Computed values

* hexagonal hafnium chromium silicide Hf2Cr3Si (space group P6_3/mmc, no. 194), point defect La(Hf), 1 in every 12 substituted: DFT (PBEsol) substitution energy 2.4 eV